Calculated properties

Compound, Space group, Case, Functional, Remark, Result
clean Cu₂O(111) slab, -, "Si atom (in H2ISi; bonded to 2 H and I, and to O of the surface) of reacted SiH2I2 (split into H2ISi (on Cu and O) and I (on Cu)), surface coverage 0.81 nm⁻²", PBEsol ΔSCF on r²SCAN+rVV10 geometries, "its lab check passed, but had no case like this; another termination may be more stable; the surface is metastable, as it has a lower form; includes a rearrangement of the slab; other products may be lower; less sure, as electrons probably drifted into a level that the hole pulls down", binding energy E_b of the silicon 2p3/2 level with respect to the vacuum level of the surface without adsorbates (calibrated to one measured line) 106.89 eV
post-reaction complex for the gas-phase ligand metathesis Nb(CH₃)F₄ + Al(CH₃)₃ → Nb(CH₃)₂F₃ + Al(CH₃)₂F, -, in the singlet electronic state, ωB97M-V//ωB97X-D3(BJ), not checked against measurements, H − H(separated reactants) at 298 K -139.7 kJ mol⁻¹
rhombohedral BaTiO₃, No. 160, "Ti-site Er, chemical potentials referenced to the elemental phases", r²SCAN with HSE06 band edges, the guest's 4f shell is frozen; not checked against measurements, defect formation energy with E_F halfway between the VBM and CBM 0.86 eV; preferred defect charge q with the electron chemical potential at mid-gap -1 e
β-Si₃N₄, -, "B–Ti complex (B_{Si}–Ti_{Si}), most stable configuration of each charge state", r2SCAN meta-GGA, not checked against measurements, "relaxation volume for q = -1, E_F at the VBM -0.1 Å^3; relaxation volume for q = -1, E_F at the CBM -2.4 Å^3; strain derivative of the defect formation energy, dE_f/dε, for biaxial tension in the (001) plane, q = -1, E_F at the VBM 44 meV/%; strain sensitivity of the defect formation energy under [100] uniaxial tensile stress, signed minimum over orientations (q = -1, Fermi level at VBM) -33 meV/%; maximum strain derivative of the defect formation energy over orientations, uniaxial tension along [100], charge state -1, Fermi level at the VBM 37 meV/%"
amorphous Ga-Zn-O with Ga:Zn = 1:2, -, "O atom (bonded to 3 Zn; 3.14 Å from the defect) at an O vacancy holding two H (charge 0; as two H on metals; the missing O was bonded to 1 Ga and 3 Zn; nearest metals Zn at 2.0 Å, Ga at 2.2 Å, Zn at 2.3 Å, Zn at 2.3 Å and Ga at 3.3 Å)", r2SCAN meta-GGA, such values missed their lab check; a learned potential made the glass, ¹⁷O quadrupolar coupling constant C_Q 4.25 MHz; quadrupole asymmetry parameter η 0.81
"hydroxylated α-cristobalite SiO₂(101) (single silanols, 4.9 OH/nm²)", -, "band of the Hf-S stretch of SH bonded to Hf (mixed with the torsion of SH bonded to Hf; one mode per cell) at the reacting site after the step O-HfI3* + H2S → O-HfI2(SH)* + HI (earlier: HfI4 binds at O-H and loses I as HI), 1.6 nm² per periodic cell", r²SCAN+rVV10, the product may have lower forms, average length of the stretching bonds 2.467 Å; bond-parallel Cartesian force constant k_∥ between the two bonded atoms 9.9 eV/Å²
prereaction complex for gas-phase formation of Mo(OH)₂Cl₃ and HCl from Mo(OH)Cl₄ and H₂O by protonolysis, -, multiplicity = 2, PBE0-D3(BJ)//ωB97X-D3(BJ), not checked against measurements, H − H(separated reactants) at 298 K -52.3 kJ mol⁻¹
"Si₀.₅Ge₀.₅(100) in which the dimer Si carries OH and the dimer Ge carries H, alternating sides along the row", -, "gain peak (mostly the rock of CH3 bonded to N) in the infrared difference spectrum (after less before, reacting groups only, field normal to the surface, 20 cm-1 line width) of the step O-H* + Hf(NMe2)4 → O-Hf(NMe2)3* + HNMe2, 1.2 nm² per periodic cell", r²SCAN+rVV10, one random arrangement of the alloy; the product may have lower forms, vibrational frequency in the harmonic approximation 1282 cm⁻¹
Si(100)(2×1)-Br (one Br atop each dimer atom) with 5.1 F per nm² substituted for Br, -, "reaction Br(surface) + HF(g) → F(surface) + HBr(g), 1.18 nm² slab cell", rev-vdW-DF2//r²SCAN+rVV10, r2SCAN+rVV10 missed its lab check on metals, mean energy of reaction for building up this coverage from zero -0.10 eV; ΔE_r averaged over the coverage interval starting at 3.4 nm⁻² and ending at this coverage -0.05 eV
bare Pt(111) substrate, -, "ordered monolayer of the sulfonic acid C12H26O3S (R-SO3H → RSO3* + ½ H2, R = dodecyl), grafting density 4.28 molecules/nm², 2 per simulation cell", optB88-vdW on rev-vdW-DF2 geometries, this kind of calculation missed its lab check; such changes were mostly too negative; noisy by about 0.05 eV; includes a rearrangement of the surface, overlayer-induced change in work function ΔW -2.67 eV
SiO₂ on Si₀.₇₅Ge₀.₂₅(001) pseudomorphic to Si, -, Ge atom (bonded to 4 Si at 2.41 to 2.70 Å; 2.1 Å from the defect's centre; 7.4 Å into the Si0.75Ge0.25 from the interface) at a Ge vacancy (charge -2; 6.3 Å into the Si0.75Ge0.25 from the interface) in a stack, r²SCAN ΔSCF on HSE06 geometries, atoms' shifts narrowly missed their lab check; one small model of the interface; the alloy is an ordered stand-in, Ge 2p chemical shift relative to the same atom in the absence of the defect -1.08 eV
polar orthorhombic (Pca21) HfO2 with Tm on 6.25% of the cation sites and compensating vacancies on 1.56% of the O sites, -, "stress-free, one quasi-random Hf30Tm2O63 cell, uniform polarization reversal with oxygen crossing the cation planes, through Pbcm", r²SCAN+rVV10, this method missed its lab check; real films switch at far lower fields, "forward intrinsic coercive field (maximum-slope estimate from the switching path) 19.1 MV/cm; backward-switching intrinsic E_c, from the steepest gradient of the energy–polarization path 17.9 MV/cm"